DFT results

| Compound | Symmetry | Case | Method | Remark | Result |
|---|---|---|---|---|---|
| single Pb atom on unsupported 1H-phase MoSe2 monolayer with a pore left by removing one Mo and its full shell of six Se | - | - | rev-vdW-DF2 on r2SCAN+rVV10 geometries | the same calculation in r2SCAN+rVV10 missed its lab check; the empty opening is metastable | binding energy (at its deepest site, against the free atom, positive if bound) 6.25 eV |
| Cu | Fm-3m | substitutional In-Pt pair (both on Cu sites), 108-site supercell, pair separation 2.66 Å, lattice-site separation 2.53 Å, 4 common host neighbors | DFT (r2SCAN) | this method missed its lab check on indium's pairs in Cu and Ag | binding energy (positive if they attract) 0.036 eV |
| one boron atom on free-standing single-layer hexagonal BN containing a single nitrogen vacancy | - | the relaxed defect's two sides differ, and one is called the upper | r2SCAN+rVV10 | barely checked against measurements | binding energy (at its deepest site, against the free atom, positive if bound) 6.96 eV; energy relative to an adatom on the pristine sheet (at its deepest site) -6.33 eV |
| one Nb adatom on unsupported graphene with a tri-vacancy | - | - | RPBE on r2SCAN+rVV10 geometries | the same calculation in r2SCAN+rVV10 missed its lab check | binding energy (at its deepest site, against the free atom, positive if bound) 7.94 eV; energy relative to the free atom (at the transition state for passing through) -7.92 eV; energy relative to an adatom on the pristine sheet (at its deepest site) -7.21 eV; energy relative to an adatom on the pristine sheet (at the transition state for passing through) -7.19 eV |
| Rh | Fm-3m | N-O pair (interstitial N and interstitial O), 108-site supercell, 4.14 Å apart, sharing no host neighbours, N beside 6 Rh, O beside 4 Rh | PBEsol on rescaled r2SCAN geometries | not checked against measurements | binding energy (positive if they attract) 0.041 eV |
| one Ir atom on free-standing monolayer 1H-MoTe2 with one Mo vacancy | - | - | RPBE on r2SCAN+rVV10 geometries | the same calculation in r2SCAN+rVV10 missed its lab check | binding energy (at its deepest site, against the free atom, positive if bound) 8.55 eV; energy relative to the free atom (at the transition state for passing through) -4.26 eV; energy relative to an adatom on the pristine sheet (at its deepest site) -5.82 eV; energy relative to an adatom on the pristine sheet (at the transition state for passing through) -1.54 eV |
| lone tungsten adatom on suspended monolayer 1H-MoS2 with one oxygen dopant replacing an S atom of the upper face | - | - | r2SCAN+rVV10 | this method missed its lab check; the atom pulls one of the sheet's from its place; a lower state that displaces an atom of the sheet isn't counted | binding energy (at its deepest site, against the free atom, positive if bound) 4.29 eV; energy relative to bulk W (at its deepest site) 4.07 eV; energy relative to an adatom on the pristine sheet (at its deepest site) -2.36 eV |
| isolated Al atom on suspended defect-free single-layer h-BN, strained 4% biaxially in tension | - | - | RPBE on r2SCAN+rVV10 geometries | the same calculation in r2SCAN+rVV10 missed its lab check | binding energy (at its deepest site, against the free atom, positive if bound) 0.00 eV; energy relative to the free atom (at the transition state for passing through) 5.01 eV |
| single Cr atom on freestanding 1T-TiS2 monolayer with two S vacancies at nearest sites on opposite faces | - | - | rev-vdW-DF2 on r2SCAN+rVV10 geometries | the same calculation in r2SCAN+rVV10 missed its lab check; includes a lasting relaxation of the sheet; the empty opening is metastable; a lower state that displaces an atom of the sheet isn't counted; a site away from the opening is lower | binding energy (at its deepest site, against the free atom, positive if bound) 3.19 eV; energy relative to an adatom on the pristine sheet (at its deepest site) 0.28 eV |
| single Ti atom on S-deficient freestanding monolayer 1T-HfS2, one S atom removed from the top surface | - | - | HSE06+rVV10 on r2SCAN+rVV10 geometries | the same calculation in r2SCAN+rVV10 missed its lab check; a site away from the opening is lower | binding energy (at its deepest site, against the free atom, positive if bound) 4.29 eV; energy relative to an adatom on the pristine sheet (at its deepest site) -0.49 eV |
| one Hf atom on free-standing monolayer GaS with one S vacancy in the upper face | - | - | r2SCAN+rVV10 | this method missed its lab check | binding energy (at its deepest site, against the free atom, positive if bound) 6.38 eV; energy relative to the free atom (at the transition state for passing through) -2.49 eV; energy relative to bulk Hf (at its deepest site) 0.30 eV; energy relative to bulk Hf (at the transition state for passing through) 4.20 eV; energy relative to an adatom on the pristine sheet (at its deepest site) -5.25 eV; energy relative to an adatom on the pristine sheet (at the transition state for passing through) -1.35 eV |
| single Re atom on freestanding 1T-HfS2 monolayer with two S vacancies at nearest sites on opposite faces | - | - | rev-vdW-DF2 on r2SCAN+rVV10 geometries | the same calculation in r2SCAN+rVV10 missed its lab check; a second code binds it more weakly | binding energy (at its deepest site, against the free atom, positive if bound) 5.62 eV; energy relative to the free atom (at the transition state for passing through) -4.62 eV |